Calculated properties

Crystal & System & Functional & Electronic DOS in a window of about ±0.2 eV centered on the Fermi energy [states/eV per atom] & Mean carrier speed at the Fermi energy [10⁵ m/s] & Uniaxial tensile stress (negative in compression) [GPa] \\
\hline
B19 MoRh & uniaxial [010] strain of +2.4% & HSE06 & 0.614 & 6.024 & 10.56 \\